Computed values

Crystal  System  Functional  Remark  Bader charge of the attacked Si [e]  Bader charge of the leaving C [e]
a-SiCN:H with 39 at.% H (modeled as Si36N22C28H54)  reaction Si-C + HF → Si-F + H-C of one molecule with one Si-C bond, at one 1.89 Å bond picked for a low product, with the attacked Si bonded to 1 H, 1 N and 2 C, and the leaving C to 1 H and 3 Si at angles of 90°, 110° and 146° to the bond, before the molecule comes  r2SCAN+rVV10  the glass is a bond-switching model  2.83  -2.11